Ga2HgSe3Te (P1, triclinic), neutral V_Te center, 35-atom cell, from the pure elements by r2SCAN → formation energy 1.7 eV